m-HfO2, Ir-on-Hf substitution (Ir_Hf), charge +2, spin 3/2, about C1 symmetry, nucleus: O with 1 Ir at 1.93 Å and 2 Hf at 2.13 Å, 1.93 Å from the atom with the most spin / r²SCAN on HSE06 geometries (remark: the ground state is unsure; in a test radical the isotropic part was over 25% off the all-electron value) / isotropic ¹⁷O HFCC: -7.00 MHz / uniaxial hyperfine constant b of the oxygen-17 nucleus (A∥ = a + 2b): -6.22 MHz
α-Al2O3, Cl-on-O substitution next to a Ge-on-Al substitution (Cl_O–Ge_Al), charge +1, spin 1/2, about C1 symmetry, nucleus: O with 1 Ge at 1.83 Å and 3 Al at 1.85 to 2.02 Å, 1.83 Å from the atom with the most spin / PBEsol on HSE06 geometries (remark: this charge is never the stable one) / isotropic ¹⁷O HFCC: -101 MHz / uniaxial hyperfine constant b of the oxygen-17 nucleus (A∥ = a + 2b): -18.3 MHz / Voronoi spin population of the atom: 0.108 electrons
monoclinic ZrO2 (space group P21/c), Si-on-Zr substitution next to a missing O atom (Si_Zr–v_O), charge -1, spin 1/2, on the O site with 3 Zr at a mean 2.09 Å, about C1 symmetry, nucleus: O with 1 Si at 1.72 Å and 2 Zr at 2.11 to 2.15 Å, 1.72 Å from the atom with the most spin / hybrid DFT (HSE06) / isotropic ¹⁷O HFCC: -7.44 MHz / uniaxial hyperfine constant b of the oxygen-17 nucleus (A∥ = a + 2b): -2.02 MHz / ¹⁷O C_Q: -2.44 MHz / EFG asymmetry (V_xx − V_yy)/V_zz: 0.87 / Voronoi spin population of the atom: 0.028 electrons / s contribution to the site's PAW-sphere spin magnetisation: 0.001 electrons